crystal	case	functional	remark	core-level Hf 4f7/2 binding-energy shift (relative to the substrate's own line) [eV]
bare monoclinic HfO2(001)	surface Hf atom (bonded to 6 O, and to O of the adsorbate; 1.1 Å below the adsorbate-free surface's top heavy atom) beside reacted acetylacetone (enol) (split into C5H7O2 (on Hf) and H (on O)), coverage 0.95 per nm²	PBEsol ΔSCF on r²SCAN+rVV10 geometries	its lab check passed, but had no case like this; the surface is metastable, as it has a lower form; other products may be lower; less sure for a transition metal in a compound	-0.04